First-principles data

crystal	symmetry	functional	result
NO3Sr2Ta	#63	r2SCAN	pressure derivative of the band gap -2.6 meV/GPa; calculated hydrostatic deformation potential of the gap (dE_g/dlnV) 0.37 eV; calculated logarithmic volume derivative of the minimum direct bandgap 0.41 eV; bulk modulus (K) 139 GPa
YCu4Ge2	Cmmm	r2SCAN	compression modulus 118 GPa
B2NiTa	#62	r2SCAN	volume-normalised absorption cross-section of a small spherical particle in water over 400–700 nm 14 μm²/μm³; volume-normalised absorption cross-section of a small spherical particle in water over 700–1350 nm 4.5 μm²/μm³
Li3O8V5	#12	r2SCAN+U	energy above the ground-state hull 6 meV per atom; density ρ 4.56 g cm⁻³
CoSn2Y6	#44	r2SCAN	number of 5p electrons per tin atom in filled states 3.3; E_F-referenced center of mass of the occupied Sn 5p partial DOS -1.99 eV
N2TaY	#194	r2SCAN	shear modulus G 175 GPa; elastic modulus (E) 429 GPa; negative ratio of transverse to axial strain 0.23; density ρ 10.3 g cm⁻³; bulk modulus (K) 260 GPa; elastic anisotropy (universal index) 0.01
Bi2Cu(SeO3)4	P21/c	r2SCAN+U	nearest-neighbour bond length d(Se–O) 1.68 angstrom; nearest-neighbour bond length d(Cu–O) 1.94 angstrom; nearest-neighbour bond length d(Bi–O) 2.24 angstrom
AlAu2Sr	#62	r2SCAN	number of 5d electrons per gold atom in filled states 9.7; E_F-referenced center of mass of the occupied Au 5d partial DOS -4.98 eV; number of 3p electrons per aluminum atom in filled states 2.6; E_F-referenced center of mass of the occupied Al 3p partial DOS -3.24 eV